Calculated properties

[rev-vdW-DF2] (-111) face of bare monoclinic ZrO2, ordered monolayer of the phosphonic acid C12H27O3P (R-PO(OH)2 → RPO3H* + H*, R = dodecyl, H* on a surface anion), surface density 2.25 molecules per nm², 1 in each cell (remark: protons moved, so the layer isn't quite the equation's product): number of tail bonds in the gauche conformation = 0 per cell, average number of bonds to the surface = 3 per molecule, average adsorbate–substrate bond length d(O–Zr) = 2.20 Å